{"compound": "ordered Mg0.5Zn0.5Cl2", "system": "Cu at the Zn position in a sheet, Cu doping level: 25%", "method": "AM05", "net spin magnetization integrated over the cell [Bohr magnetons]": 1, "highest spin moment of any atom [Bohr magnetons]": 0.462}
{"compound": "ordered Hf0.5Ti0.5O2", "space_group": "P-42_1m", "system": "(100) face, 7.1 Å thick film", "method": "AM05", "theoretical direct gap Eg,dir [eV]": 2.607}
{"compound": "Hg2In", "space_group": "I4/mmm", "system": "(100) face, 5.5 Å thick film", "method": "PET-OMat-S (machine-learned potential)", "surface formation energy [J/m^2]": 0.3}
{"compound": "Bi3SbSe3Te3", "system": "neutral Se-site vacancy (next to 3 Bi) in a sheet, 20 atoms/cell", "method": "PBE", "separation of the outermost nuclei along the surface normal [angstrom]": 7.575, "average displacement of first-nearest-neighbor atoms away from the defect site [angstrom]": -0.073, "maximum host-atom displacement [angstrom]": 0.425}
{"compound": "Al4TeSSe2", "space_group": "P3m1", "method": "MACE-MPA-0+D3(BJ) (machine-learned potential)", "G_VRH [GPa]": 14.75, "Young's modulus (Voigt–Reuss–Hill average) [GPa]": 37.67, "maximum zone-centre vibrational frequency of the computational cell [cm-1]": 416.5, "E_mix (ref. Al2TeSe and Al2SSe, both P-6m2) [meV per atom]": 23.67}
{"compound": "Ag2InGaTe4", "space_group": "I-4", "system": "Ge at the Ga position, site fraction 1/4", "method": "HSEsol", "highest spin moment of any atom [Bohr magnetons]": 0.103}
{"compound": "Ti3AgS3", "space_group": "P63/mmc", "system": "(0001) surface, 11.2 Å film", "method": "LDA", "theoretical energy gap [eV]": 0.0}
{"compound": "Ti2Se3Te", "space_group": "P3m1", "method": "PBE+D3(BJ)", "lattice parameter along the a axis [angstrom]": 3.491, "unit-cell parameter c [angstrom]": 12.63, "theoretical density [g cm⁻³]": 5.737, "average nearest-neighbor distance ⟨dNN⟩ [angstrom]": 2.591, "mean Se–neighbor distance (3 nearest neighbors) [angstrom]": 2.555}